DFT results

Sr2Bi3 (space group Pnna) was studied in HSE06+SOC, where its Seebeck coefficient Sa of the undoped material at room temperature equals -28 μV K⁻¹ and its intrinsic Seebeck coefficient along the b axis at room temperature equals -6 μV K⁻¹.
Within HSE06+SOC, Ba₅In₄Te₄S₇ (space group Imm2, No. 44) is found to have a 900 K thermoelectric power (TEP) without doping of -672 μV K⁻¹.
Within r2SCAN+SOC, C₁₂H₁₀Br₄Hg₂N₄ (space group P1̄, No. 2) (remark: The holes are so heavy that they may hop rather than move in bands, which the calculation assumes) is found to have a 900 K thermoelectric power (TEP) without doping of -4 μV K⁻¹.
Within HSE06+SOC, BiAsTe₃ (space group P2₁/m, No. 11) is found to have an undoped Seebeck coefficient along the third-best conducting direction at 900 K of 4 μV K⁻¹.
ordered Ba₀.₅Sr₀.₅CuSF (space group P4mm, No. 99) was studied in r2SCAN+SOC, where its Seebeck coefficient Sa of the undoped material at 900 K equals -612 μV K⁻¹ and its undoped c-axis Seebeck coefficient at 900 K equals -1250 μV K⁻¹.
Within r2SCAN+SOC, tritin tetroxide (space group P4₂/mbc, No. 135) is found to have a 900 K thermoelectric power (TEP) without doping of -652 μV K⁻¹.
Within r2SCAN+SOC, Sb8Te9 (space group R-3m) (remark: The undoped crystal's own electrons and holes change the coefficient by 10 μV/K or more up to 10¹⁹ per cm³ at 300 K, up to 10²⁰ at 600 K and up to 10²⁰ at 900 K, and the second set's often at heavier doping and lower temperature too. Those values, of which some even have their sign reversed, hang on the overlap, and on giving electrons and holes the same relaxation time. r2SCAN can close a real gap. HSE06 gives these bands no gap) is found to have a 900 K thermoelectric power (TEP) without doping of -8 μV K⁻¹.
Within r2SCAN+SOC, AuSb₂S₂ (space group P2₁/m, No. 11) (remark: The undoped crystal's own electrons and holes change the coefficient by 10 μV/K or more up to 10²¹ per cm³ at 300 K, up to 10²¹ at 600 K and up to 10²¹ at 900 K, and the second set's often at heavier doping and lower temperature too. Those values hang on the overlap, and on giving electrons and holes the same relaxation time. r2SCAN can close a real gap. HSE06 gives these bands no gap) is found to have an undoped Seebeck coefficient along the third-best conducting direction at room temperature of -13 μV K⁻¹, an undoped Seebeck coefficient along the third-best conducting direction at 600 K of -16 μV K⁻¹ and an undoped Seebeck coefficient along the third-best conducting direction at 900 K of -29 μV K⁻¹.